Within DFT-HSE06, Ti$_{2}$NbV$_{2}$Fe (C2/m) (remark: without LO-TO splitting) is found to have a highest zone-center phonon frequency of 390 cm⁻¹.
Sc$_{3}$Ag$_{2}$Zn (P4/mmm) was studied in DFT-PBEsol, where its theoretical band gap equals 0.00 eV.
GaAlSe$_{3}$ (R3c) (constrained to the GaAlS$_{3}$ lattice) was studied in DFT-PBEsol, where its theoretical smallest direct gap equals 1.405 eV.
BeCdSi$_{2}$As$_{4}$ (I-4) was studied in WC (remark: without LO-TO splitting), where its highest zone-center phonon frequency equals 479 cm⁻¹.
Within DFT-HSE06, BaSrTa2N2S4 (I4mm) is found to have a theoretical band gap of 0.72 eV.
Within DFT-PBEsol, Al$_{3}$P$_{2}$As (Imm2) (external pressure of 3 GPa) is found to have a lowest optical phonon at the zone centre (negative if imaginary) of 100.3 cm⁻¹, a mean lattice thermal conductivity at 300 K of 40.40 W/(m K) and a mean lattice thermal conductivity at 300 K with a single isotope of each element of 40.40 W/(m K).
Within DFT-PBEsol, Cd$_{3}$SnSe$_{4}$ (I-42m) (+2% strain along [100], no Poisson relaxation) is found to have a lowest optical phonon at the zone centre (negative if imaginary) of 37.04 cm⁻¹.
Within DFT-PBEsol, PbRhCl6 (R-3m) is found to have a formation energy of -0.77 eV per atom.
Within rVV10, HfV$_{2}$S$_{4}$Se$_{2}$ (P-3m1) is found to have a density of states within about 0.2 eV of the Fermi level of 0.408 states/eV per atom, a spin polarisation near the Fermi level of 82.62 %, a shear modulus (Hill average) of 23.82 GPa, a Young's modulus (Hill average) of 59.74 GPa, an elastic constant C11 of 118.6 GPa and an elastic constant C12 of 34.58 GPa.
Within DFT-PBEsol, Ti$_{2}$NbSb (P4/mmm) is found to have a lowest optical phonon at the zone centre (negative if imaginary) of 141.9 cm⁻¹, a resistivity from phonons at 300 K (in the basal plane) of 29.04 μΩ cm, a resistivity from phonons at 300 K (along c) of 20.90 μΩ cm, an electron-phonon coupling constant λ of 0.333 and an electrons' mean free path at 300 K of 5.291 nm.
ScInS$_{3}$ (P2$_{1}$/m) (+1.5% [010] uniaxial strain) was studied in HSE06+D3, where its lowest optical phonon at the zone centre (negative if imaginary) equals 28.35 cm⁻¹.
Within SevenNet-0 (machine-learned potential), D022 MoNi$_{3}$ is found to have a formation energy of -0.15 eV per atom.